First-principles data

Crystal	Case	Functional	Remark	Vertical emission energy for radiative hole capture at charge state -1 [eV]	Vertical optical ionization energy, hole to the valence band, initial charge state 0 [eV]
m-HfO₂	complex of interstitial hydrogen and niobium on the hafnium site (Hᵢ–Nb_{Hf}), net spin 0 μB at charge 0 and 1 μB at charge -1	DD-r²SCAN	the host also self-traps holes; such values missed their lab check	3.69	5.59